Simulation summary

PBEsol run on ScNi3 (Pm-3m, no. 221), in the unit cell of ScPt3 finished: elastic constant C12 = 26.27 GPa, elastic constant C44 = 43.18 GPa, largest spin moment on one atom = 0.221 μB, Poisson's ratio (Hill average) = 0.182, longitudinal speed of sound in a polycrystal = 3.995 km/s, transverse speed of sound in a polycrystal = 2.491 km/s
r2SCAN run on L12 MnPt3 (Pm-3m) finished: elastic constant C12 = 182.8 GPa, elastic constant C44 = 120.2 GPa, largest spin moment on one atom = 4.043 μB, Poisson's ratio (Hill average) = 0.315, longitudinal speed of sound in a polycrystal = 4.486 km/s, transverse speed of sound in a polycrystal = 2.329 km/s [expt.: ordered moment 3.6 μB (for Mn)]